Simulation summary

According to PBE0-D3(BJ)//ωB97X-D3(BJ), the gas-phase ion-pair formation e⁻ + AlMe(Me-amd) → AlMe⁺ + Me-amd⁻ + e⁻ (Me-amd: N,N'-dimethylacetamidinato) (remark: not checked against measurements) has a thermochemical threshold energy at 0 K of 9.50 eV. At the rev-vdW-DF2 level, aluminum replacing one molybdenum atom 4.6 Å beneath the silicon-terminated (10-11) face of hexagonal MoSi2 shows a height of Al above the clean surface's top atoms of -4.51 Å, a displacement of Al from the lattice site of 0.05 Å, a distance from Al to the nearest Si of 2.57 Å, a distance from Al to the nearest Mo of 3.11 Å, a Bader charge of Al of 1.75 e and a largest displacement of a host atom of 0.11 Å. At the rev-vdW-DF2 level, SiF2 adsorbed on Ni-terminated δ-Ni2Si(100) (axes b < a < c) (remark: this method missed its lab check on binding energies) shows a harmonic free energy of adsorption at 10 Pa (200 °C) of -0.97 eV, a harmonic free energy of adsorption at 10 Pa (300 °C) of -0.72 eV and a harmonic free energy of adsorption at 10 Pa (400 °C) of -0.47 eV. According to transition-state theory on optB88-vdW//r²SCAN+rVV10, the reaction C6H4N3* + H2O → benzotriazole + OH* at a full inhibitor layer of benzotriazole (bound by benzotriazole + OH* → C6H4N3* + H2O; 2.1 per nm²) on amorphous SiO2 with 4.1 OH per nm² (1.45 nm² cell, gas at 10 Pa) (remark: r2SCAN+rVV10 missed its lab check on layers' densities and losses; one patch of a glass that a learned potential made; the slab has a lower form) has a Arrhenius activation energy of desorption of the gaseous product (250 °C) of 0.80 eV and a log10 of the rate constant of desorption of the gaseous product in s⁻¹ (250 °C) of 9.2. At the B2GP-PLYP-D3(BJ)//ωB97X-D3(BJ) level, the gas-phase dissociation Ga(C5Me5)Me2 → Ga(C5Me5)Me + CH3 (remark: not checked against measurements) shows a bond dissociation energy at 0 K of 3.02 eV. At the RPBE on r²SCAN geometries level, gold diffusing by the vacancy mechanism in scandium trialuminide (Al3Sc) (No. 221) (replacing aluminum, with an aluminum-site vacancy as its partner) (remark: the same calculation in r2SCAN missed its lab check) shows an activation energy of diffusion at a fixed vacancy concentration of 1.00 eV. At the r²SCAN level, Ta (Im-3m) (in uniaxial strain normal to (100), lateral lattice held) shows a distance between the Ta-Ta neighbours that the load stretches most (at 15% tensile strain) of 3.798 Å and a distance between the Ta-Ta neighbours that the load stretches most (at 18% tensile strain) of 3.897 Å. According to vdW-DF2, acetic acid adsorbed on W(110), with half a layer of O in threefold hollows (2×1) (associative (non-dissociative) adsorption at 0.88 nm⁻²) has a shortest bond from adsorbate O to surface W of 2.30 Å. According to ωB97M(2)//PBE0-D3(BJ), the gas-phase reaction HfCl3(NEtMe) → HfCl3(NHMe) + C2H4 (remark: not checked against measurements) has an activation enthalpy at 298 K (one step) of 330.1 kJ/mol. At the ωB97M-V/SMD//B3LYP-D4 level, the hydrolysis of the Si-H bond of SiH(GeH3)2-H (SiGe cluster model) in water (+3 explicit H2O, pure H2O, direct, no adduct) (remark: this method missed its lab check; the change with temperature is unreliable) shows a Gibbs energy barrier at 80 °C (largest rise from the reactants or any minimum reached first) of 142.4 kJ/mol, a log10 of the Eyring rate per bond in s⁻¹ (80 °C, in pure water) of -8.2, a Gibbs energy barrier at 160 °C (largest rise from the reactants or any minimum reached first) of 156.7 kJ/mol and a log10 of the Eyring rate per bond in s⁻¹ (160 °C, in pure water) of -5.9. According to r²SCAN molecular dynamics, one impact of a neutral 56 eV Ar atom on (0001) plane of graphite (incident along the normal, aimed at a point 0.1 Å from the highest C atom, on a line that passes 0.10 Å from C at the top and 1.36 Å from C at the top, slab at 0 K, depths below the host's highest atom, negative above it) (remark: one trajectory, not a mean) has a depth of the projectile (at 31.7 fs) of -0.17 Å, a depth of the projectile (at 70 fs) of 0.26 Å, a depth of the projectile (at 90.1 fs) of -0.38 Å, a depth of the projectile (at 104.1 fs) of -1.06 Å, a depth of the projectile (at 117.2 fs) of -1.73 Å and a depth of the projectile (at 130.4 fs) of -2.42 Å. According to RPBE ΔSCF on r²SCAN+rVV10 geometries, a surface Ru atom (bonded to 9 Ru, and to 2 C and Cr of the adsorbate; 0.1 Å above the adsorbate-free surface's top heavy atom; one of 2 alike) beside reacted Cr(CO)6 (split into C4CrO4 (on Ru) and 2 × CO (on Ru)) on bare Ru(0001) surface (adsorbed at a surface density of 0.99 × 10¹⁴ per cm²) (remark: its lab check passed, but had no case like this; other products may be lower) has a core-level Ru 3d5/2 binding energy (from the Fermi level, calibrated to one measured line) of 279.74 eV and a core-level Ru 3d5/2 binding-energy shift (relative to the substrate's own line) of -0.25 eV. At the r²SCAN + T-matrix and Boltzmann transport level, Ti on Al's site in zinc-blende AlAs (F-43m) (charge +1, no free-carrier scattering, 1e20 defects/cm³, 300 K, relaxation-time approximation) (remark: this method missed its lab check on dopants that give free carriers; the defect's scattering is probably a little low) shows a phonon frequency (below which 50% of the heat is carried) of 1.8 THz and a phonon mean free path (below which 50% of the heat is carried) of 260 nm. At the r²SCAN level, interstitial H2 in amorphous In-Ga-O (In:Ga = 1:5) (avg. of sites next to voids, EC − EF = 0, ref. H2(g)) (remark: a learned potential made the glass; not checked against measurements) shows a formation energy (charge 0, where H2 stays whole) of 0.16 eV. At the RPBE ΔSCF on r²SCAN+rVV10 geometries level, a surface Ni atom (bonded to H, 6 Al and 4 Ni; level with the adsorbate-free surface's top heavy atom) beside intact adsorbed SiHMe3 on clean NiAl(110) slab (adsorbed at a surface density of 1.08 × 10¹⁴ per cm²) (remark: its lab check passed, but had no case like this) shows a core-level Ni 2p3/2 binding energy (from the Fermi level, calibrated to one measured line) of 852.67 eV and a core-level Ni 2p3/2 binding-energy shift (relative to the substrate's own line) of -0.21 eV. According to DD-RSH-CAM, titanium in an interstitial position in ordered In0.125Al0.875N (No. 8) (ordered alloy) (remark: a lower state may be missing; this method missed its lab check on levels) has an emission width at 300 K (hole capture at charge +2) of 0.65 eV.